{"compound": "NiSi", "space_group": "Pnma, No. 62", "system": "P trapped at a vacancy of Si", "method": "r2SCAN", "remark": "not checked against measurements", "log₁₀ c_v for 50% P trapping at 100 °C (c_v in vacancies per host atom)": -58.5, "log₁₀ c_v for 50% P trapping at 400 °C (c_v in vacancies per host atom)": -32.6, "log₁₀ c_v for 50% P trapping at 800 °C (c_v in vacancies per host atom)": -20.6}
{"compound": "wurtzite BeO", "space_group": "P63mc", "system": "La on Be's site, with the pure elements as reservoirs", "method": "rev-vdW-DF2 with HSE06 band edges", "remark": "not checked against measurements", "E_form (E_F at midgap) [eV]": 6.12, "most stable charge state with the Fermi level at midgap [e]": 1}
{"compound": "zinc-blende InP", "space_group": "F-43m", "system": "interstitial W", "method": "HSE06", "remark": "a lower state may be missing; this method missed its lab check on levels", "ZPL (h⁺ capture at q = +1) [eV]": 0.88, "Franck-Condon shift d_FC for capture of a hole by a center of charge +1 [eV]": 0.50, "average phonon energy ⟨ħω⟩ for hole trapping at a defect of charge +1 [meV]": 20, "lower limit on the Huang–Rhys factor for hole capture by a center of charge +1": 25.3, "classical barrier height E_b for nonradiative h⁺ capture at q = +1 [eV]": 0.07}
{"compound": "surface-fluorinated monoclinic ZrO₂(1̄11) (F coverage: 18.0 atoms/nm²)", "system": "reaction Zr* + CO(g) → Zr(CO)* at a top Zr atom (originally bonded to already come out onto the surface, 6.4 Å from its site, and has 6 F), on a reconstructed surface, cell area 1.33 nm²", "method": "rev-vdW-DF2//r2SCAN+rVV10", "remark": "not checked against measurements; a state may be metastable; the surface has many rebuilt forms, and lower ones may exist; the surface is metastable, as it has a lower form", "reaction energy for uptake of the ligand [eV]": -0.42}